DFT results

Within rVV10, rhombohedral bismuthyl fluoride (space group R-3m, rhombohedral) is found to have an electron effective mass m* of 0.51 mₑ.